Simulation summary

In for Si in plane 3 (site 1, with 4 Si as neighbours) at a contact of amorphous Ti0.33Si0.67 on Si, sample 2 by a tunnelling model on HSE06 + spin-orbit coupling → log10 of the specific contact resistance in Ω cm² -9.14
phosphorus interstitial at site 1 (4 Ti, 2 Ge and 1 Si neighbours) in an amorphous Ti0.62(Si,Ge)0.38 contact layer on Si0.5Ge0.5 (sample 4) by a tunnelling model on HSE06 + spin-orbit coupling → log10 of the specific contact resistance in Ω cm² -8.58
S for Si in the film (site 8, with 5 Ti and 3 Si as neighbours) at a contact of amorphous Ti0.50Si0.50 on Si, wide sample 9 by a tunnelling model on HSE06 + spin-orbit coupling → log10 of the specific contact resistance in Ω cm² -8.98
B_Si at the a-Ti0.50Si0.50/Si contact (plane 3, site 2, 4 Si neighbours, sample 22) by a tunnelling model on HSE06 + spin-orbit coupling → log10 of the specific contact resistance in Ω cm² -9.31
sample 4 of the interface between amorphous Ti0.62(Si,Ge)0.38 and the underlying Si0.5Ge0.5 with Ga-for-Ge substitution in the film (site 6, adjacent to 7 Ti and 2 Si) by a tunnelling model on HSE06 + spin-orbit coupling → log10 of the specific contact resistance in Ω cm² -8.88
wide sample 6 of the Si0.5Ge0.5/amorphous Ti0.50(Si,Ge)0.50 junction with Ge replaced by B at site 6 of atomic plane 1 (neighbour shell of 1 Ti, 1 Ge and 2 Si) by a tunnelling model on HSE06 + spin-orbit coupling → log10 of the specific contact resistance in Ω cm² -9.02
Ga for Si in plane 2 (site 1, with 4 Si as neighbours) at a contact of amorphous Ti0.50Si0.50 on Si, sample 23 by a tunnelling model on HSE06 + spin-orbit coupling → log10 of the specific contact resistance in Ω cm² -8.97
P for Si in plane 3 (site 1, with 4 Si as neighbours) at a contact of amorphous Ti0.33Si0.67 on Si, sample 2 by a tunnelling model on HSE06 + spin-orbit coupling → log10 of the specific contact resistance in Ω cm² -9.37
P for Si in the film (site 2, with 4 Co and 2 Si as neighbours) at a contact of amorphous Co0.50Si0.50 on Si, sample 1 by a tunnelling model on HSE06 + spin-orbit coupling → log10 of the specific contact resistance in Ω cm² -8.46
sample 6 of the interface between amorphous Ti0.50(Si,Ge)0.50 and the underlying Si0.5Ge0.5 with As-for-Ge substitution in the film (site 6, adjacent to 5 Ti and 2 Si) by a tunnelling model on HSE06 + spin-orbit coupling → log10 of the specific contact resistance in Ω cm² -8.72
Al for Si in plane 2 (site 1, with 4 Si as neighbours) at a contact of amorphous Ti0.33Si0.67 on Si, sample 2 by a tunnelling model on HSE06 + spin-orbit coupling → log10 of the specific contact resistance in Ω cm² -8.97